## Sn4Ge3PbSi2 in R3m
PBEsol+SOC results
remark: doubtful: it includes the strain energy of another functional's geometry
excess enthalpy over a mechanical mixture of R3m Sn4Ge3Si3 and R3m Sn4Ge3Pb3: 39.10 meV atom⁻¹